First-principles data

Task: estimate the HSE06 with spin–orbit coupling result for holes in SiTe (space group Cmc21).
Answer: highest power factor over relaxation time (300 K) 18 ×10¹⁰ W/(m K² s), highest power factor over relaxation time (600 K) 47 ×10¹⁰ W/(m K² s) and highest power factor over relaxation time (900 K) 69 ×10¹⁰ W/(m K² s)

Task: estimate the hybrid DFT (HSE06) result for holes in NdAgPb (space group P6<sub>3</sub>mc).
Answer: highest power factor over relaxation time (300 K) 0.29 ×10¹⁰ W/(m K² s), highest power factor over relaxation time (600 K) 2.0 ×10¹⁰ W/(m K² s) and highest power factor over relaxation time (900 K) 5.1 ×10¹⁰ W/(m K² s)

Q: What does r2SCAN with spin–orbit coupling give for electrons in BaCd<sub>2</sub>Ge<sub>2</sub> (space group I4/mmm) (remark: The undoped crystal's own electrons and holes change the coefficient by 10 μV/K or more up to 10²¹ per cm³ at 300 K, up to 10²¹ at 600 K and up to 10²¹ at 900 K, and the second set's often at heavier doping and lower temperature too. Those values, of which some even have their sign reversed, hang on the overlap, and on giving electrons and holes the same relaxation time. r2SCAN can close a real gap)?
A: The highest power factor over relaxation time (300 K) is 5.7 ×10¹⁰ W/(m K² s), the highest power factor over relaxation time (600 K) is 15 ×10¹⁰ W/(m K² s) and the highest power factor over relaxation time (900 K) is 21 ×10¹⁰ W/(m K² s).

Q: What does r2SCAN with spin–orbit coupling give for holes in Rb<sub>2</sub>PtAs<sub>2</sub> (space group Cmcm) (remark: The undoped crystal's own electrons and holes change the coefficient by 10 μV/K or more up to 10¹⁹ per cm³ at 600 K and up to 10²⁰ at 900 K, and the second set's often at heavier doping and lower temperature too. Those values, of which some even have their sign reversed, hang on the gap, and on giving electrons and holes the same relaxation time. r2SCAN usually makes a gap too narrow. HSE06 gives these bands a gap of 1.15 eV)?
A: The highest power factor over relaxation time (300 K) is 27 ×10¹⁰ W/(m K² s), the highest power factor over relaxation time (600 K) is 36 ×10¹⁰ W/(m K² s) and the highest power factor over relaxation time (900 K) is 40 ×10¹⁰ W/(m K² s).

Task: estimate the r2SCAN with spin–orbit coupling result for electrons in LaCoAl<sub>4</sub> (space group Pmma) (remark: The undoped crystal's own electrons and holes change the coefficient by 10 μV/K or more up to 10²¹ per cm³ at 300 K, up to 10²¹ at 600 K and up to 10²¹ at 900 K, and the second set's often at heavier doping and lower temperature too. Those values hang on the overlap, and on giving electrons and holes the same relaxation time. HSE06 gives these bands no gap).
Answer: highest power factor over relaxation time (300 K) 6.7 ×10¹⁰ W/(m K² s), highest power factor over relaxation time (600 K) 11 ×10¹⁰ W/(m K² s) and highest power factor over relaxation time (900 K) 9.7 ×10¹⁰ W/(m K² s)

Q: What does r2SCAN with spin–orbit coupling give for holes in YNb<sub>3</sub>S<sub>6</sub> (space group P6<sub>3</sub>/mcm) (remark: The undoped crystal's own electrons and holes change the coefficient by 10 μV/K or more up to 10¹⁸ per cm³ at 600 K and up to 10¹⁹ at 900 K, and the second set's often at heavier doping and lower temperature too. Those values hang on the gap, and on giving electrons and holes the same relaxation time. r2SCAN usually makes a gap too narrow. HSE06 gives these bands a gap of 0.85 eV)?
A: The highest power factor over relaxation time (300 K) is 4.4 ×10¹⁰ W/(m K² s), the highest power factor over relaxation time (600 K) is 16 ×10¹⁰ W/(m K² s) and the highest power factor over relaxation time (900 K) is 30 ×10¹⁰ W/(m K² s).

Task: estimate the HSE06 with spin–orbit coupling result for holes in c-Na<sub>3</sub>PSe<sub>4</sub>.
Answer: highest power factor over relaxation time (300 K) 7.1 ×10¹⁰ W/(m K² s), highest power factor over relaxation time (600 K) 22 ×10¹⁰ W/(m K² s) and highest power factor over relaxation time (900 K) 41 ×10¹⁰ W/(m K² s)

Q: What does r2SCAN with spin–orbit coupling give for electrons in Ba<sub>2</sub>SiN<sub>2</sub> (space group Cmce) (remark: The undoped crystal's own electrons and holes change the coefficient by 10 μV/K or more up to 10²⁰ per cm³ at 300 K, up to 10²⁰ at 600 K and up to 10²¹ at 900 K, and the second set's often at heavier doping and lower temperature too. Those values hang on the overlap, and on giving electrons and holes the same relaxation time. r2SCAN can close a real gap)?
A: The highest power factor over relaxation time (300 K) is 14 ×10¹⁰ W/(m K² s), the highest power factor over relaxation time (600 K) is 17 ×10¹⁰ W/(m K² s) and the highest power factor over relaxation time (900 K) is 16 ×10¹⁰ W/(m K² s).

Task: estimate the HSE06 with spin–orbit coupling result for electrons in Mg<sub>3</sub>Sn<sub>2</sub>O<sub>7</sub> (space group Cmc2<sub>1</sub>).
Answer: highest power factor over relaxation time (300 K) 2.3 ×10¹⁰ W/(m K² s), highest power factor over relaxation time (600 K) 6.5 ×10¹⁰ W/(m K² s) and highest power factor over relaxation time (900 K) 12 ×10¹⁰ W/(m K² s)

Task: estimate the r2SCAN with spin–orbit coupling result for electrons in Ta<sub>2</sub>O<sub>5</sub> (space group Pbam).
Answer: highest power factor over relaxation time (with a coefficient of at least 100 microvolt per K, 300 K) 7.0 ×10¹⁰ W/(m K² s)

Q: What does HSE06 with spin–orbit coupling give for holes in BaSn2 (space group P-3m1)?
A: The highest power factor over relaxation time (300 K) is 9.2 ×10¹⁰ W/(m K² s), the highest power factor over relaxation time (600 K) is 11 ×10¹⁰ W/(m K² s) and the highest power factor over relaxation time (900 K) is 17 ×10¹⁰ W/(m K² s).

Q: What does HSE06 with spin–orbit coupling give for holes in o-P<sub>2</sub>O<sub>5</sub> (remark: The holes are so heavy that they may hop rather than move in bands, which the calculation assumes)?
A: The highest power factor over relaxation time (300 K) is 9.1 ×10¹⁰ W/(m K² s), the highest power factor over relaxation time (600 K) is 11 ×10¹⁰ W/(m K² s) and the highest power factor over relaxation time (900 K) is 11 ×10¹⁰ W/(m K² s).

Q: What does r2SCAN with spin–orbit coupling give for holes in YBi2O4F (space group P4/mmm)?
A: The highest power factor over relaxation time (300 K) is 28 ×10¹⁰ W/(m K² s), the highest power factor over relaxation time (600 K) is 58 ×10¹⁰ W/(m K² s) and the highest power factor over relaxation time (900 K) is 79 ×10¹⁰ W/(m K² s).

Q: What does HSE06 with spin–orbit coupling give for electrons in TlBr<sub>2</sub> (space group Pnna)?
A: The highest power factor over relaxation time (300 K) is 7.5 ×10¹⁰ W/(m K² s), the highest power factor over relaxation time (600 K) is 16 ×10¹⁰ W/(m K² s) and the highest power factor over relaxation time (900 K) is 22 ×10¹⁰ W/(m K² s).

Task: estimate the r2SCAN with spin–orbit coupling result for electrons in rhombohedral LaAlO<sub>3</sub>.
Answer: highest power factor over relaxation time (300 K) 6.9 ×10¹⁰ W/(m K² s), highest power factor over relaxation time (600 K) 18 ×10¹⁰ W/(m K² s) and highest power factor over relaxation time (900 K) 28 ×10¹⁰ W/(m K² s)

Q: What does r2SCAN with spin–orbit coupling give for electrons in alpha-PbF<sub>2</sub>?
A: The highest power factor over relaxation time (300 K) is 16 ×10¹⁰ W/(m K² s), the highest power factor over relaxation time (600 K) is 42 ×10¹⁰ W/(m K² s) and the highest power factor over relaxation time (900 K) is 59 ×10¹⁰ W/(m K² s).